DFT results

Calculations on W on In's site next to a vacancy of Ga in InGaZnO4 (P2/m) (Ga and Zn ordered in rows, charge +1, spin 1/2, on the In site with 6 O at a mean 2.19 Å, about C1 symmetry, nucleus: W with 7 O at 1.79 to 2.41 Å, part of the defect, 4.52 Å from the atom with the most spin) with HSE06 (remark: transition-metal guests' couplings missed their lab check; not fully relaxed; the PAW potential made test molecules' isotropic parts too large; the isotropic part lacks core polarization; in a test radical the isotropic part was over 25% off the all-electron value) yield an isotropic hyperfine parameter a for ¹⁸³W of -0.06 MHz.
With PBEsol on HSE06 geometries, we obtain for a W-for-Si substitution (WSi) in 4H-SiC (4H polytype, charge 0, spin 1, on the quasi-cubic site of Si, about C3v symmetry, nucleus: W with 4 C at 2.02 to 2.07 Å, part of the defect and with the most spin) (remark: transition-metal guests' couplings missed their lab check; much of the isotropic part may be the PAW potential's error; the PAW potential made test molecules' isotropic parts too large; the orbital term is left out, and may be large; the isotropic part lacks core polarization) an isotropic hyperfine parameter a for ¹⁸³W of -56.9 MHz.